PdSiS₃ (space group C2/m, #12) was studied in r²SCAN, where its volume equals 22.2 Å³/atom.
Within r2SCAN+rVV10, Nb8Fe (space group Fmmm) is found to have a volume of 17.1 Å³/atom.
Y₃In₅O₁₂ (space group Ia-3d, #230) was studied in r²SCAN, where its volume equals 13.7 Å³/atom.
Within r²SCAN, CuCrTiSe₄ (space group Imma, #74) is found to have a volume of 20.5 Å³/atom.